Computed values

ωB97M-V//ωB97X-D3(BJ) run on gas-phase protolysis TaH(NH2)2Cp2 + NH3 → Ta(NH2)3Cp2 + H2 (remark: this method missed its lab check on activation energies) finished: activation enthalpy at 298 K (from separated reactants, singlet path) = 92.4 kJ/mol
PW6B95-D3(BJ)//ωB97X-D3(BJ) run on Ru(CO)3 + HF → RuHF(CO)3 (gas phase, oxidative addition) (remark: the same calculation in ωB97M-V missed its lab check on activation energies) finished: activation enthalpy at 298 K (from separated reactants, singlet path) = -9.7 kJ/mol
r2SCAN-D4//ωB97X-D3(BJ) run on protonolysis reaction SnCl4(g) + PH3(g) → Sn(PH2)Cl3(g) + HCl(g) (remark: the same calculation in ωB97M-V missed its lab check on activation energies) finished: activation enthalpy at 298 K (from separated reactants, singlet path) = 92.0 kJ/mol
PW6B95-D3(BJ)//ωB97X-D3(BJ) run on gas-phase abstraction Mo(PhMe)2 + OH → Mo(cyclo[C(CH2)CHCHCHCHCH])(PhMe) + H2O (remark: the same calculation in ωB97M-V missed its lab check on activation energies) finished: activation enthalpy at 298 K (from separated reactants, doublet path) = -81.4 kJ/mol
PW6B95-D3(BJ)//ωB97X-D3(BJ) run on gas-phase protolysis Pt(CH3O)(MeCp)(CH3)2 + CH3OH → Pt(CH3O)2(MeCp)(CH3) + CH4 (remark: the same calculation in ωB97M-V missed its lab check on activation energies; part of the path wasn't followed, so the barrier may be higher) finished: activation enthalpy at 298 K (from separated reactants, singlet path) = 165.1 kJ/mol
PBE0-D3(BJ)//ωB97X-D3(BJ) run on gas-phase oxidative addition IrCp + HI → IrHCpI (remark: the same calculation in ωB97M-V missed its lab check on activation energies; strong spin-orbit coupling is left out) finished: activation enthalpy at 298 K (from separated reactants, triplet path) = -111.9 kJ/mol
PW6B95-D3(BJ)//ωB97X-D3(BJ) run on protonolysis reaction Hf(CH3O)I3(g) + CH3OH(g) → Hf(CH3O)2I2(g) + HI(g) (remark: the same calculation in ωB97M-V missed its lab check on activation energies) finished: activation enthalpy at 298 K (from separated reactants, singlet path) = 7.3 kJ/mol
PBE0-D3(BJ)//ωB97X-D3(BJ) run on gas-phase protolytic ligand exchange between NbBr5 and (CH3)3CNH2 forming Nb((CH3)3CNH)Br4 and HBr (remark: the same calculation in ωB97M-V missed its lab check on activation energies) finished: activation enthalpy at 298 K (from separated reactants, singlet path) = 29.1 kJ/mol